Calculations on NaHgN3O6 [R3] with hybrid DFT (HSE06) (remark: doubtful) yield a reciprocal of the direction-averaged inverse hole effective mass of 2.042 m_0.

With SCAN, we obtain for Ca2BiI [P3m1] (remark: doubtful) a reciprocal of the direction-averaged inverse hole effective mass of 0.669 m_0.

With DFT (r2SCAN), we obtain for Cu2ZnCdGa2S6 [P1] (under biaxial strain of -2.4% in the (001) plane) a reciprocal of the direction-averaged inverse hole effective mass of 0.544 m_0, a strain energy per atom of 11.33 meV atom⁻¹ and an average of the two in-plane principal stresses (tension taken as positive) of -3.902 GPa.

With r2SCAN+D3(BJ), we obtain for ZrPtS4 [P2/m] (uniaxially strained by -1% along [001]) a reciprocal of the direction-averaged inverse hole effective mass of 0.627 m_0, a strain energy per atom of 0.597 meV atom⁻¹ and an applied uniaxial stress (σ > 0 for tension) of -0.928 GPa.

Calculations on LaYSc2O6 [P4/mmm] with DFT (PBEsol) yield a reciprocal of the direction-averaged inverse hole effective mass of 0.693 m_0.

With r2SCAN+D3(BJ), we obtain for C4H10N2O4 [Pccn] (under biaxial strain of -2% in the (010) plane) (remark: doubtful) a reciprocal of the direction-averaged inverse hole effective mass of 6.111 m_0.

Calculations on C6H16Al2Cl4N2 [P-1] (P = 1.5 GPa) with r2SCAN+D3(BJ) yield a reciprocal of the direction-averaged inverse hole effective mass of 2.566 m_0.

With rev-vdW-DF2, we obtain for RuBi4Br2 [I4/m] (remark: doubtful: the cell's symmetry or starting geometry may have kept it from a lower structure) a reciprocal of the direction-averaged inverse hole effective mass of 2.296 m_0.

Calculations on Ga4Al3P6As [R3m] (+1% equibiaxial strain in (10-10), other strain components zero) with DFT (PBEsol) yield a reciprocal of the direction-averaged inverse hole effective mass of 0.316 m_0, a strain energy per atom of 2.394 meV atom⁻¹ and an average of the two in-plane principal stresses (tension taken as positive) of 1.949 GPa.

With DFT (PBEsol), we obtain for Mg2RuH6 [Fm-3m] (remark: doubtful) a reciprocal of the direction-averaged inverse hole effective mass of 8.051 m_0.

Calculations on a nanosheet of indium(III) bromide with HSEsol (remark: doubtful) yield a reciprocal of the direction-averaged inverse hole effective mass of 0.916 m_0.

With DFT (r2SCAN), we obtain for CsBiSSe [R3m] a reciprocal of the direction-averaged inverse hole effective mass of 0.776 m_0.

With WC, we obtain for tetragonal tungsten trioxide [P4/ncc] (uniaxially strained by -0.75% along [001]) (remark: doubtful) a reciprocal of the direction-averaged inverse hole effective mass of 1.677 m_0.

With DFT (r2SCAN), we obtain for MgHg2Be2Te5 [R3m] (P = 3 GPa) a reciprocal of the direction-averaged inverse hole effective mass of 0.327 m_0.

Calculations on CsBe4As3 [P4/mmm] ([001] axis strained by +3%, remaining dimensions unchanged) with PBEsol+D3 yield a reciprocal of the direction-averaged inverse hole effective mass of 0.245 m_0, a strain energy per atom of 3.743 meV atom⁻¹ and an applied uniaxial stress (σ > 0 for tension) of 2.203 GPa.

With GLLB-SC, we obtain for AlGaS2Se [Cmc21] (-0.8% biaxial strain in the (010) plane) a reciprocal of the direction-averaged inverse hole effective mass of 1.333 m_0.

With DFT-LDA, we obtain for magnesium metastannate [P4mm] (same cell size and shape as MgTiO3) (remark: doubtful) a reciprocal of the direction-averaged inverse hole effective mass of 1.769 m_0.

With hybrid DFT (HSE06), we obtain for KHS [Pmc21] (remark: doubtful) a reciprocal of the direction-averaged inverse hole effective mass of 3.993 m_0.

Calculations on Cd6STe5 [P3m1] with DFT (PBEsol) yield a reciprocal of the direction-averaged inverse hole effective mass of 0.142 m_0, a polycrystalline shear modulus in the Voigt-Reuss-Hill approximation of 13.78 GPa, an E_Hill of 37.38 GPa, a C11 of 62.33 GPa and a C12 of 35.77 GPa.

Calculations on Mg2Pb5S5Se2 [Cm] (uniaxially strained by -2% along [010]) with DFT (r2SCAN) yield a reciprocal of the direction-averaged inverse hole effective mass of 0.289 m_0, a strain energy per atom of 2.182 meV atom⁻¹ and an applied uniaxial stress (σ > 0 for tension) of -1.377 GPa.

With DFT (PBEsol), we obtain for In2Ga3P4Sb [Cm] (-1.2% uniaxial strain along [010]) a reciprocal of the direction-averaged inverse hole effective mass of 0.121 m_0, a strain energy per atom of 1.147 meV atom⁻¹ and an applied uniaxial stress (σ > 0 for tension) of -1.247 GPa.

With r2SCAN+D3(BJ), we obtain for gold(III) chloride [P21/c] (under biaxial strain of +0.5% in the (001) plane) (remark: doubtful) a reciprocal of the direction-averaged inverse hole effective mass of 2.228 m_0.

Calculations on C4H10N2O2 [Pnma] (under biaxial strain of +0.8% in the (100) plane) with rVV10 yield a reciprocal of the direction-averaged inverse hole effective mass of 3.134 m_0, a strain energy per atom of 0.184 meV atom⁻¹ and an average of the two in-plane principal stresses (tension taken as positive) of 0.373 GPa.

Calculations on NaScO2 [R-3m] with mTASK (remark: doubtful) yield a reciprocal of the direction-averaged inverse hole effective mass of 1.149 m_0.